Simulation summary

Compound; Symmetry; System; Method; Remark; Result
4H-SiC; P63mc; platinum at the carbon position, 1×10²⁰ cm⁻³ defects of charge +2 on quasi-cubic C sites of the 4H lattice, ignoring scattering by free carriers; PBEsol (partly with r²SCAN force constants) + T-matrix and Boltzmann transport; "the same calculation in r2SCAN missed its lab check on dopants that give free carriers; the defect's scattering is probably a little low; from a small supercell, whose images affect the defect strongly"; "average inverse phonon lifetime due to defects at 2 THz 160 ns⁻¹; average inverse phonon lifetime due to defects at 3 THz 770 ns⁻¹; average inverse phonon lifetime due to defects at 4 THz 63 ns⁻¹; average inverse phonon lifetime due to defects at 6 THz 49 ns⁻¹; average inverse phonon lifetime due to defects at 8 THz 130 ns⁻¹; average inverse phonon lifetime due to defects at 12 THz 160 ns⁻¹"
dangling bond on a Si atom with two Si-Ge bonds and one Si-O bond near the interface of a HfO2/SiO2 gate stack on Si0.75Ge0.25(001) pseudomorphically strained to Si; -; 0.4 Å into the Si0.75Ge0.25 from interface 4, the lower (001) face of Si0.75Ge0.25 against SiO2, total charge 0, reaction: Si-H + H′2 → Si-H′ + HH′; r²SCAN + transition-state theory with a kT/h prefactor; "one path at one site in one model; the same calculation in HSE06 missed its lab check"; "log10(k_rev/s⁻¹) with zero-point energy correction at 125 °C -16.3; log10(k_rev/s⁻¹) with zero-point energy correction at 400 °C -4.2"
bare W(110); -; "reaction HfCp2Me2 → Hf(C5H5)2Me* + Me* (HfCp2Me2 = bis(cyclopentadienyl)dimethylhafnium) at a full inhibitor layer of pyridine (bound by pyridine → C5H4N* + ½ H2; 4.7 per nm²), less one molecule per cell,, 1.48 nm² cell, gas at 10 Pa"; transition-state theory on r²SCAN+rVV10; "not checked against measurements; an unconfirmed saddle; with estimated vibrations"; "log10(A / s⁻¹) for the reaction from the adsorbed state at 250 °C 10.0; log10 of the first-order rate constant for reaction of the adsorbed species, in s⁻¹, at 250 °C -9.2"
amorphous WO3 slab with a surface OH density of 4.1 per nm², modeling the native oxide on tungsten; -; "reaction O-H* + Ru(EtCp)2 → O-Ru(EtCp)* + EtCpH (Ru(EtCp)2 = bis(ethylcyclopentadienyl)ruthenium) at a full inhibitor layer of (dimethylamino)trimethylsilane (bound by SiMe3(NMe2) + H* → SiC3H9* + C2H7N; 2.7 per nm²), less one molecule per cell,, lateral cell area: 1.46 nm²"; rev-vdW-DF2//r²SCAN+rVV10; "not checked against measurements; one patch of a glass that a learned potential made"; "reaction energy before product desorption, relative to the separated reactants 1.93 eV; net reaction energy with reactants and products at infinite separation 1.82 eV"
the gas-phase reaction SeCl(OSiMe3) → SeCl + OSiMe3; -; -; a collision-limit estimate on r²SCAN-D4//PBE0-D3(BJ); not checked against measurements; "maximum possible log10 k∞ at 200 °C, k∞ in s⁻¹ -10.7; maximum possible log10 k∞ at 300 °C, k∞ in s⁻¹ -5.6; maximum possible log10 k∞ at 400 °C, k∞ in s⁻¹ -2.0"
SiI3OH adsorbed on the (110) facet of Mo3Si with Si as the terminating layer; -; -; detailed balance with unit sticking on optB88-vdW//rev-vdW-DF2; the same calculation in rev-vdW-DF2 missed its lab check on binding energies; "log10 of the desorption rate constant in s⁻¹ at 200 °C -6.1; log10 of the desorption rate constant in s⁻¹ at 300 °C -1.9; log10 of the desorption rate constant in s⁻¹ at 400 °C 1.0"
ordered Hf0.5Zr0.5O2; Pc; carbon–hydrogen complex (C_O–H_i), ordered alloy, lowest-energy configuration for each charge state; DD-r²SCAN; not checked against measurements; "relaxation volume in charge state -1 with the Fermi level at the valence band maximum 7.4 Å^3; relaxation volume in charge state -1 with the Fermi level at the conduction band minimum 5.3 Å^3; rate of change of the formation energy with equibiaxial tensile strain in (001), charge -1, Fermi level at the top of the valence band -108 meV/%; formation energy change per unit tensile strain under [100] uniaxial stress, q = -1, E_F at the valence band maximum -20 meV/%"
gas-phase dissociation Si(O)HMe⁻ → Si(O)H⁻ + CH3; -; -; ωB97M-V//ωB97X-D3(BJ); not checked against measurements; fragmentation energy at 0 K 2.04 eV
gaseous HfH2; -; name: hafnium dihydride; ωB97X-D3(BJ); -; E_ZPE 0.245 eV
gas-phase bond fission of ZrHF2 yielding ZrF2 + H; -; -; r²SCAN-D4//ωB97X-D3(BJ); "not checked against measurements; a ground state's spin is unsure"; BDE at 0 K 3.12 eV
bare Cu(111); -; "surface Cu atom (bonded to 9 Cu, and to I of the adsorbate; level with the adsorbate-free surface's top heavy atom; one of 11 alike) beside reacted GeI4 (split into GeI (on Cu) and 3 × I (on Cu)), coverage 1.14 per nm²"; r²SCAN ΔSCF on r²SCAN+rVV10 geometries; "its lab check passed, but had no case like this; other products may be lower"; "Cu 2p3/2 binding energy (referenced to the Fermi level, calibrated to one measured line) 932.72 eV; Cu 2p3/2 CLS relative to the substrate component -0.08 eV; ΔBE_initial(Cu 2p3/2) vs. substrate peak -0.26 eV; ΔBE_final(Cu 2p3/2) vs. substrate peak 0.18 eV"
low-cristobalite SiO2 (101) facet terminated by single silanols at 4.9/nm²; -; "surface O atom (bonded to H and Si, and to Zr of the adsorbate; level with the adsorbate-free surface's top heavy atom) beside the adsorbed product of the step O-Zr(NMe2)3* + H2O → O-Zr(NMe2)2(OH)* + HNMe2 (earlier: Zr(NMe2)4 binds at O-H and loses NMe2 as HNMe2), adsorbed at an areal density of 0.61/nm²"; r²SCAN on r²SCAN+rVV10 geometries; the product may have lower forms; "initial-state Bader charge of O (no core hole) -1.46 e; Bader charge on O in the core-hole state, including the charge of the hole -1.03 e"
free pair of neutral carbon and krypton atoms; -; lowest potential curve found, separated-atom asymptote set to zero; scalar-relativistic MP2; not checked against measurements; "interaction energy at a separation of 1.5 Å 4.530 eV; interaction energy at a separation of 1.6 Å 2.976 eV; interaction energy at a separation of 1.8 Å 1.331 eV; interaction energy at a separation of 2 Å 0.608 eV; interaction energy at a separation of 2.2 Å 0.265 eV; interaction energy at a separation of 2.4 Å 0.096 eV"
acetic acid adsorbed on TiN(111), with a full layer of NH in the places of the next N; -; molecularly adsorbed at 1.08 per nm²; r²SCAN+rVV10; an idealized termination; "net atoms-in-molecules (Bader) charge on the adsorbate -0.04 e; change in work function on adsorption (ΔΦ) 0.03 eV"
gas-phase reaction As(OH)3 → As(OH)2 + OH; -; -; CCSD(T)//PBE0-D3(BJ); not checked against measurements; DH_298 (bond dissociation enthalpy) 381.2 kJ/mol
gaseous HfCl3⁺; -; singlet, cation of: hafnium trichloride; ωB97X-D3(BJ); -; "harmonic wavenumber of normal mode 1 of 6 in order of increasing frequency 75 cm⁻¹; harmonic wavenumber of normal mode 2 of 6 in order of increasing frequency 110 cm⁻¹; harmonic wavenumber of normal mode 3 of 6 in order of increasing frequency 110 cm⁻¹; harmonic wavenumber of normal mode 4 of 6 in order of increasing frequency 445 cm⁻¹; harmonic wavenumber of normal mode 5 of 6 in order of increasing frequency 453 cm⁻¹; harmonic wavenumber of normal mode 6 of 6 in order of increasing frequency 453 cm⁻¹"
gaseous HOF; -; name: hypofluorous acid; ωB97M-V without VV10//ωB97X-D3(BJ); -; molecular dipole moment 1.92 D
O vacancy with added 2 F near the interface of amorphous HfO2 on monolayer WSe2; -; 2.0 Å from interface 1 on the amorphous HfO2 side; HSE06+D3(BJ); "one site in one model; shallow levels aren't counted"; equilibrium defect charge for any Fermi-level position within the band gap of monolayer WSe2 0.00 e
Si-Ge bond breaking by H2O in the water-solvated SiH2(OH)-Ge(SiH3)3 cluster model of SiGe; -; 3 additional explicit water molecules, pure water, direct pathway without an adduct, not the lowest path found; LC-ωPBE-D3(BJ)/SMD//B3LYP-D4; "this method missed its lab check; ωB97M-V's barriers for Ge and SiGe are far above those from measured etch rates"; Gibbs free energy barrier at 25 °C (largest rise from the reactants or any preceding minimum) 70.0 kJ/mol
amorphous 4:2:3 indium-gallium-zinc oxide; -; "O atom (bonded to 3 In and 1 Zn; 3.63 Å from the defect) at an O vacancy holding one H (charge -1; as H on metal; the missing O was bonded to 1 In, 1 Ga and 2 Zn; nearest metals In at 1.4 Å, In at 2.1 Å, In at 2.1 Å, Zn at 3.0 Å and Ga at 3.4 Å)"; HSE06 on r²SCAN geometries; "such values missed their lab check; a learned potential made the glass; metals trap two of the electrons, and in HSE06 such forms are almost never as stable as charge +1"; ¹⁷O NMR quadrupolar coupling parameter C_Q -2.57 MHz
aqueous [Hg(C3H4N2)(OH)(H2O)2]⁺; -; "seesaw, singlet, ligand bound by 1 ring N, protonated at ring N; ligand, in any protonation state: imidazole"; B3LYP-D4/C-PCM with 12 explicit outer waters; -; "mean Hg–N_ring bond distance 2.064 angstrom; d_avg(Hg–OH) 2.024 angstrom; d_avg(Hg–OH₂) 2.752 angstrom; hydrogen-bond number N_HB (donor: solute, acceptor: outer waters) 6; n_HB accepted from outer-shell waters 4"
InGaZnO4; P2/m; interstitial F next to interstitial H, with its cations ordered, net spin 2 μB at charge +2 and 1 μB at charge +1; HSE06; "the same atoms are lower as another defect; such energies were too low in their lab check"; "vertical emission energy for radiative electron capture at charge state +2 1.78 eV; E_abs for hole photoemission to the valence band from q = +2 (vertical) 1.24 eV"
clean GaP(110); -; "reaction AsH3(g) → AsH2* + H* (dissociative adsorption; AsH2 goes to the Ga atom and H to the P atom) at two bonded surface atoms (bare Ga and bare P), 1.25 nm² cell"; r²SCAN+rVV10; its k-points omit Γ, so the gap may be too wide; "pre-reaction HOMO level of the slab relative to E_vac -5.79 eV; vacuum-aligned lowest empty level of the slab before the surface reaction -3.92 eV"
hydrogenated amorphous silicon carbide (SiC:H) with 42% H (modelled as Si40C44H60); -; one CO2 molecule; rev-vdW-DF2 on r²SCAN+rVV10 geometries; "not checked against measurements; the glass is a bond-switching model; for the intact gas, which may also react with the glass"; solution energy E_sol at the lowest-energy site (gas-phase reference, negative = bound, median over 5 simulation cells) -0.10 eV